Calculated properties

## V6MoTc2 (P-3m1)
r2SCAN results
calculated band gap Eg: 0.0 eV

## X2-Lu2SiO5 (C2/c)
r²SCAN+rVV10 results
formation energy from the elements: -3.7 eV atom⁻¹

## LaOsSiH2 (P63/mmc), (0001) slab
RPBE results
RPBE E_ads(N2, molecular): -0.22 eV

## MnAl7Nb8O31F (Pm)
r2SCAN results
V/N: 12 Å^3/atom

## Pa2GeO6 (P-1)
r2SCAN results
formation energy from the elements: -3.2 eV atom⁻¹

## AgTiO2F (I4/mcm), (103) surface
r2SCAN results
remark: perhaps lowered by a distortion
surface formation energy: 0.5 J/m2

## HfV3OF17 (Pc)
r²SCAN+U+rVV10 results
shear modulus μ: 15 GPa
E: 37 GPa

## ThTeSe (Pnma)
r²SCAN+rVV10 results
V/N: 28 Å^3/atom

## La3Ru2Cu (Pnma)
r2SCAN results
density ρ: 8.18 g/cm^3
E_compound − E_competing phases: 59 meV per atom
energy of cohesion: 4.91 eV atom⁻¹
DOS at EF: 0.46 per eV per atom

## Cu2HgSiSeS3 (Cm), (001) slab
r2SCAN results
remark: may be polar
surface formation energy: 0.9 J/m2

## CrTi2N3 (I4/mmm)
r2SCAN results
formation energy from the elements: -1.6 eV atom⁻¹

## Sc5InN5 (P4/mmm)
PBEsol results
V/N: 13 Å^3/atom

## AgMgZnAlTe4 (I-4)
HSE06 results
calculated minimum direct band gap: 2.40 eV
calculated fundamental gap including spin–orbit effects: 2.14 eV

## RuOsSi2 (Fm-3m)
r2SCAN results
bulk elastic modulus: 301 GPa

## TlGa3(BO3)4 (R-3c)
r²SCAN+rVV10 results
energy separation to the next conduction band at the CBM: 1.20 eV
smallest separation ΔE_min to the next band for near-edge hole states: 0.02 eV
effective hole mass mh* along the direction of smallest mass: 2.50 m₀
highest hole effective mass in any crystal direction: 5.64 m₀
absolute VBM offset between spin channels: 0.00 eV
vertical energy spacing from the valence band edge to the next band below: 0.20 eV

## wollastonite-1A (calcium metasilicate)
HSE06 results
calculated band gap Eg: 6.7 eV